1. adsorbate-free Ta (110) facet, Ti atom (in Cl2Ti; bonded to 2 Cl, and to 3 Ta of the surface) of the adsorbed product of the step TiCl3* → TiCl2* + Cl* (earlier: TiCl4 dissociates at its bond to Cl), coverage 0.81 per nm²: RPBE ΔSCF on r²SCAN+rVV10 geometries (remark: its lab check passed, but had no case like this; may be in another magnetic state; its calibration, in a metal, may not carry over; the product may have lower forms; less sure for a transition metal in a compound) E<sub>B</sub>(Ti 2p3/2) (E<sub>F</sub> = 0, calibrated to one experimental line) 453.35 eV
2. adsorbate-free W (110) facet, Ti atom (in I3Ti; bonded to 3 I, and to 4 W of the surface) of reacted TiI4 (split into I3Ti (on W) and I (on W)), coverage 0.88 per nm²: PBEsol ΔSCF on r²SCAN+rVV10 geometries (remark: its lab check passed, but had no case like this; its calibration, in a metal, may not carry over; other products may be lower; less sure for a transition metal in a compound) E<sub>B</sub>(Ti 2p3/2) (E<sub>F</sub> = 0, calibrated to one experimental line) 454.07 eV
3. bare anatase TiO2(101), surface Ti atom (bonded to 5 O, and to S of the adsorbate; 0.7 Å below the adsorbate-free surface's top heavy atom) beside intact adsorbed H2S, coverage 0.86 per nm²: HSE06 ΔSCF on r²SCAN+rVV10 geometries (remark: its lab check passed, but had no case like this; its calibration, in a metal, may not carry over; less sure for a transition metal in a compound) BE(Ti 2p3/2) relative to E<sub>vac</sub> of the surface prior to adsorption (single-line experimental calibration) 463.57 eV
4. adsorbate-free Ti (0001) facet, surface Ti atom (bonded to 9 Ti, and to O of the adsorbate; level with the adsorbate-free surface's top heavy atom) beside reacted EtOH (split into C2H5O (on Ti) and H (on Ti)), coverage 0.84 per nm²: r²SCAN ΔSCF on r²SCAN+rVV10 geometries (remark: its lab check passed, but had no case like this; other products may be lower) E<sub>B</sub>(Ti 2p3/2) (E<sub>F</sub> = 0, calibrated to one experimental line) 453.79 eV, ΔBE(Ti 2p3/2) vs. the substrate peak 0.06 eV, initial-state contribution to the substrate-referenced titanium 2p3/2 binding-energy shift 0.17 eV, Ti 2p3/2 XPS shift due to final-state effects, measured from the substrate's own peak -0.11 eV
5. bare TiN(100) surface, surface Ti atom (bonded to H and 5 N; 0.1 Å below the adsorbate-free surface's top heavy atom; one of 3 alike) beside the adsorbed product of the step SiH3* → SiH2* + H* (earlier: SiH3(NiPr2) dissociates at its bond to NiPr2), coverage 0.86 per nm²: PBEsol ΔSCF on r²SCAN+rVV10 geometries (remark: its lab check passed, but had no case like this; its calibration, in a metal, may not carry over; the product may have lower forms) E<sub>B</sub>(Ti 2p3/2) (E<sub>F</sub> = 0, calibrated to one experimental line) 454.79 eV
6. o-phase Hf<sub>0.5</sub>Zr<sub>0.5</sub>O<sub>2</sub> MIM stack (TiN(111) electrodes, O excess of 5.6 atoms nm⁻²), Ti atom (bonded to 1 H at 2.04 Å, 3 N at 2.07 to 2.10 Å and 2 O at 2.16 to 2.38 Å; bonded to the added H; in the electrode's outer plane that the polarization points away from) at H on O's site (1.2 Å outside the electrode's outer plane that the polarization points away from) in a stack: PBEsol ΔSCF on r²SCAN geometries (remark: atoms' shifts narrowly missed their lab check; one small model of the interface; the oxide has a head-to-head domain wall) Ti 2p3/2 core-electron binding energy (CEBE) from the Fermi level, with one-line calibration to experiment 455.19 eV, Ti 2p core-electron binding energy (CEBE) minus its mean inside the electrode without the defect -0.40 eV, initial-state part of ΔE<sub>B</sub>(Ti 2p) w.r.t. the mean E<sub>B</sub> of interior electrode sites with the defect absent -0.23 eV, screening term of ΔBE(Ti 2p) vs. avg. BE inside the electrode without the defect -0.17 eV
7. TiN(001)/amorphous SiO<sub>2</sub>/TiN(001) with an excess of 1.7 O atoms nm⁻², Ti atom (bonded to 1 H at 1.74 Å and 6 N at 2.13 to 2.19 Å; bonded to the added H; 2.2 Å into the electrode from the electrode's outer plane) at interstitial H (3.2 Å into the electrode from the electrode's outer plane) in a stack: r²SCAN ΔSCF (remark: atoms' shifts narrowly missed their lab check; one small model of the interface) Ti 2p3/2 core-electron binding energy (CEBE) from the Fermi level, with one-line calibration to experiment 454.91 eV, Ti 2p core-electron binding energy (CEBE) minus its mean inside the electrode without the defect -0.18 eV
8. TiN(001)/amorphous Al<sub>2</sub>O<sub>3</sub>/TiN(001) with an excess of 5.2 O atoms nm⁻², added Ti atom (bonded to 5 O at 1.85 to 2.01 Å and 1 N at 2.27 Å; 2.2 Å into the amorphous Al2O3 from the electrode's outer plane) at Ti on Al's site (2.2 Å into the amorphous Al2O3 from the electrode's outer plane) in a stack: LAK ΔSCF on r²SCAN geometries (remark: atoms' shifts narrowly missed their lab check; one small model of the interface; the stack has a lower, rebuilt form; a final state screened by an electron from the metal, up to 1 eV under the poorly screened one) Ti 2p3/2 core-electron binding energy (CEBE) from the Fermi level, with one-line calibration to experiment 456.74 eV, Ti 2p core-electron binding energy (CEBE) minus its mean inside the electrode without the defect 1.82 eV
9. bare C54-TiSi2(001), surface Ti atom (bonded to 8 Si, and to N of the adsorbate; 0.1 Å below the adsorbate-free surface's top heavy atom) beside intact adsorbed NH, coverage 0.64 per nm²: PBEsol ΔSCF on r²SCAN+rVV10 geometries (remark: its lab check passed, but had no case like this; the thin slab distorts; the surface is metastable, as it has a lower form; its calibration, in a metal, may not carry over) E<sub>B</sub>(Ti 2p3/2) (E<sub>F</sub> = 0, calibrated to one experimental line) 453.80 eV
10. hydroxylated hexagonal La<sub>2</sub>O<sub>3</sub>(0001) surface at a coverage of 10.0 OH nm⁻², Ti atom (in Cl3Ti; bonded to 3 Cl, and to 3 O of the surface) of the adsorbed product of the step O-H* + TiCl4 → O-TiCl3* + HCl, coverage 0.83 per nm²: r²SCAN ΔSCF on r²SCAN+rVV10 geometries (remark: its lab check passed, but had no case like this; one of several forms of this termination; the surface is metastable, as it has a lower form; its calibration, in a metal, may not carry over; the product may have lower forms; a little less sure, as it converged slowly; less sure for a transition metal in a compound) BE(Ti 2p3/2) relative to E<sub>vac</sub> of the surface prior to adsorption (single-line experimental calibration) 461.15 eV
11. stack of HfO<sub>2</sub> (monoclinic, (010) orientation) between TiN(001) electrodes with its oxygen content raised by 7.5 atoms/nm², Ti atom (bonded to 4 O at 1.75 to 2.37 Å and 3 N at 2.13 to 2.39 Å; bonded to the added N; 0.9 Å outside the electrode's outer plane) at interstitial N (in the electrode's outer plane) in a stack: PBEsol ΔSCF on r²SCAN geometries (remark: atoms' shifts narrowly missed their lab check; one small model of the interface; includes a wider rearrangement of the stack) Ti 2p3/2 core-electron binding energy (CEBE) from the Fermi level, with one-line calibration to experiment 456.79 eV, Ti 2p core-electron binding energy (CEBE) minus its mean inside the electrode without the defect 1.21 eV, initial-state part of ΔE<sub>B</sub>(Ti 2p) w.r.t. the mean E<sub>B</sub> of interior electrode sites with the defect absent 0.70 eV, screening term of ΔBE(Ti 2p) vs. avg. BE inside the electrode without the defect 0.51 eV
12. β-Si<sub>3</sub>N<sub>4</sub> (0001) facet functionalized with NH<sub>2</sub> at 6.0/nm² and NH at 6.0/nm², Ti atom (in Cl3H5HfN3Ti; bonded to 2 N and 3 Cl, and to N of the surface) of the adsorbed product of the step Hf-N-H* + TiCl4 → Hf-N-TiCl3* + HCl (earlier: HfCl4 binds at N-H and loses Cl as HCl, then NH3 replaces the grafted group's Cl with NH2, releasing HCl (three times)), coverage 0.67 per nm²: r²SCAN ΔSCF on r²SCAN+rVV10 geometries (remark: its lab check passed, but had no case like this; its calibration, in a metal, may not carry over; the product may have lower forms; less sure, as electrons probably drifted into a level that the hole pulls down; less sure for a transition metal in a compound) BE(Ti 2p3/2) relative to E<sub>vac</sub> of the surface prior to adsorption (single-line experimental calibration) 460.61 eV